According to GGA-PBE, a neutral vacant N site (site 2 of 2) in Al1 N3 Sc2 (Immm, #71) (30-atom supercell, referenced to the pure elements) has a formation energy of 3.3 eV.
At the GGA-PBE level, Al3 Ga1 O8 Zn2 (R-3m, #166) shows a mean atomic volume of 10 Å³ per atom.
According to GGA-PBEsol, O3 Si1 Zn1 (C2/m, #12) has a density of 3.910 g/cc, a mean nearest-neighbour distance of 1.704 Å, a lattice constant a of 15.45 Å, a lattice parameter b of 2.877 Å, a cell parameter along the c axis of 5.426 Å and a ∠(a, c) of the conventional cell of 94.80 degrees. As measured, O3 Si1 Zn1 (amorphous) has a density of 3.86 g/cm³ (glass).
According to vdW-DF-C09, Ag replacing Au in Au1 Pd1 (R-3m, #166) (+0.8% (0001) biaxial strain ({111} of the parent cubic lattice), 12.5% Ag-doped) (remark: doubtful) has a density of states within about 0.4 eV of the Fermi energy of 0.620 states/eV per atom.